Simulation summary

According to HSE, a regular Si atom (as a self-trapping site) near the interface of SiO2 on Si3N4 (0.8 Å into the amorphous SiO2 from interface 2, at a site bonded to 1 N + 3 O) (remark: one site in one model) has a total spin magnetic moment (q = -1) of 1 μB and a maximum Hirshfeld spin moment on a single atom (Si), charge state -1 of 0.56 μB.